1. Pca2_1 Hf0.5Zr0.5O2 (011) slab in vacuum (12 cation layers), polar axis along c, alternating Hf and Zr planes, 3 H2O adsorbed on each surface and 1 H⁺ transferred from the positive to the negative surface per 37 Å² cell: r2SCAN on r2SCAN+rVV10 geometries (remark: not checked against measurements; rough, as the bare film leaves this phase) reaction energy per cell of the bare film taking up H2O (negative when exothermic) -7.761 eV
2. a-SiCN:H with 39 at.% H (modeled as Si36N22C28H54), one He atom, at the migration bottleneck of one glass model, centred 1.88 Å from the nearest atom before gas insertion, tightest contact 2.17 Å from guest He to host H: r2SCAN+rVV10 (remark: not checked against measurements; the glass is a bond-switching model) overall permeation barrier along the optimal minimum-energy path (MEP) through the glass, referenced to the isolated gas species 0.12 eV, migration barrier from the lowest-energy site to the highest saddle point on the most favorable path through the glass 0.15 eV, zero-point energy (ZPE) correction to the energy barrier for permeation 0.03 eV
3. rutile TiO2 with 4 Sc for Ti and 4 Ta for Ti in 8 formula units, lowest arrangement found, stress-free, space group P-421m: DFT (PBEsol) (remark: not checked against measurements) minimum Γ-point optical phonon wavenumber (24-atom cell, without LO/TO splitting) 58 cm⁻¹, frequency of the highest zone-center optical mode (24 atoms per cell, no LO/TO splitting) 845 cm⁻¹
4. gas-phase dissociative electron attachment e⁻ + ZnEt(OSiMe3) → Zn(OSiMe3)⁻ + C2H5: B2GP-PLYP-D3(BJ)//ωB97X-D3(BJ) (remark: not checked against measurements) 0 K thermochemical limit for the reaction 1.05 eV
5. PSG with a 1:8 P:Si atomic ratio (modeled as Si32P4O74), one Ne atom, closest guest–host pair Ne···O at 2.49 Å, in one cell's bottleneck, bounded by a ring of 9 Si, 1 P and 10 O and centred 2.21 Å from the nearest atom of the glass without the guest: r2SCAN on r2SCAN+rVV10 geometries (remark: not checked against measurements; the glass is a bond-switching model) overall permeation barrier along the optimal minimum-energy path (MEP) through the glass, referenced to the isolated gas species 0.36 eV, migration barrier from the lowest-energy site to the highest saddle point on the most favorable path through the glass 0.42 eV
6. Sn-doped tetragonal HfO2 (P42/nmc) with 12.5% of the cation sites substituted, fully relaxed, single Hf28Sn4O64 SQS: r2SCAN+rVV10 (remark: the tetragonal cell is distorted, and is tetragonal only on average) mass density ρ 10.077 g/cm^3, effective phonon frequency of the polar modes 204 cm⁻¹
7. gaseous Hf(NEtMe)(OMe)3: PBE0-D3(BJ) electric dipole moment 0.39 D, energy of the highest occupied molecular orbital -5.86 eV, calculated E_LUMO − E_HOMO 5.61 eV, E_ZPE 612.9 kJ mol⁻¹, S°(298 K) 604 J/(mol K), harmonic frequency of the strongest IR band 1224 cm⁻¹
8. amorphous AlN, one Kr atom, at one cell's bottleneck, centred 0.98 Å from the nearest atom of the undisturbed glass, closest contact Kr to Al 2.46 Å: transition-state theory on r2SCAN+rVV10 (remark: not checked against measurements; a learned potential made the glass; bonds of the glass change; a lower path may be missing; uncertain by an order of magnitude or more; a real film may be far more permeable) log₁₀[P/(mol m⁻¹ s⁻¹ Pa⁻¹)] (that cell, dilute gas, 25 °C) -171.1, log₁₀[P/(mol m⁻¹ s⁻¹ Pa⁻¹)] (that cell, dilute gas, 200 °C) -113.2, log₁₀[P/(mol m⁻¹ s⁻¹ Pa⁻¹)] (that cell, dilute gas, 400 °C) -83.9
9. the reaction MoH(NH2)Cp2* → Mo(NH2)Cp2* + H* on Mo/N-terminated β-Mo2N(001): rev-vdW-DF2 Mo–H distance in the transition state, breaking bond 3.00 angstrom, rigid-slab imaginary frequency at the first-order saddle point, given as a positive number 242 cm⁻¹, net Bader charge of the adsorbate at the transition state -1.33 e, ΔZPE‡ (forward) -0.08 eV
10. Pca2_1 ZrO2 (011) slab in vacuum (8 cation layers), polar axis ∥ c, 1×2 cell (76 Å²), F⁻ added on the (+) face and O→F substitution on the (−) face, 3 each per cell: one-shot HSE06 on r2SCAN+rVV10 orbitals and geometries (remark: not checked against measurements; it may have no barrier to the lower form; only metastable; the k-mesh can miss a band edge) bulk-based EA of the positively polarized surface 2.61 eV, electron affinity (EA) based on the bulk conduction band edge, on the face with negative polarisation charge 2.18 eV
11. glassy InGaZnO4, O atom (bonded to 3 In and 1 Zn; 2.53 Å from the defect) at an O vacancy holding one H (charge -1; as H on metal; the missing O was bonded to 3 In and 1 Ga; nearest metals Ga at 1.5 Å, Zn at 1.9 Å, Ga at 2.2 Å, Zn at 3.2 Å and Ga at 3.3 Å): HSE06 on r2SCAN geometries (remark: such values missed their lab check; a learned potential made the glass; metals trap two of the electrons, and in HSE06 such forms are almost never as stable as charge +1) C_Q(¹⁷O) 3.21 MHz
12. the gas-phase dissociation PtCl2(CO)2 → PtCl(CO)2 + Cl: ωB97M-V//ωB97X-D3(BJ) (remark: not checked against measurements) 0 K bond dissociation energy 3.32 eV